Computed values

compound; system; functional; remark; result
O interstitial near the SiO₂–Si(111) interface; Δz = 0.6 Å into Si from interface 1, 2 Si bonded in the 0 state, 2 Si in the -2 state; TASK; "one site in one model; a metastable level in HSE06; its rebonding leaves an atom further out short of a bond; its depth differs with its charge; the same calculation in HSE06 missed its lab check"; (-1/-2) charge transition level above the Si VBM 1.00 eV
V_Si near the interface of HfO₂ over SiO₂ on Si(110); in Si, 6.5 Å from interface 1 (upper Si(110) face in contact with SiO₂), site coordinated by 4 Si; r2SCAN; "one site in one model; a nearby site is lower; a lower state of another sort isn't counted; the same calculation in HSE06 missed its lab check"; (-1/-2) charge transition level above the Si VBM 0.70 eV
V_Si(H)_2 complex in the near-interface region of HfO₂ on Si(001); at a depth of 3.1 Å in Si, measured from interface 1 between its upper (001) face and HfO₂; HSE06; "one site in one model; one charge is only metastable; the passivant doesn't stay bonded at the defect; includes a wider rearrangement of the stack; its depth differs with its charge; this method missed its lab check"; (+2/+1) charge transition level above the Si VBM -0.35 eV
N vacancy close to the Si(111)/Si₃N₄ interface; at a depth of 0.8 Å in amorphous Si₃N₄ from interface 1, 3-fold coordinated by Si; TASK; "one site in one model; a metastable level in HSE06; the same calculation in HSE06 missed its lab check"; (0/-1) charge transition level above the Si VBM 0.81 eV